Compound; Symmetry; System; Method; Remark; Nuclear quadrupole coupling constant of ¹⁷O [MHz]; Voronoi atomic spin population ρ [electrons]
baddeleyite-type HfO2; -; vanadium-on-Hf substitution, charge +2, spin 1/2, about C1 symmetry, nucleus: O with 3 Hf at 2.14 to 2.20 Å and 1 O at 2.44 Å, with the most spin; r²SCAN on HSE06 geometries; a lower, rearranged state exists; -10.5; 0.667
alpha-Al2O3; R-3c; Mn on Al's site, charge -1, spin 5/2, about C3 symmetry, nucleus: O with 3 Al at 1.81 to 1.93 Å and 1 Mn at 2.21 Å, 2.21 Å from the atom with the most spin, mean of 3 alike; r²SCAN on HSE06 geometries; -; 2.54; 0.055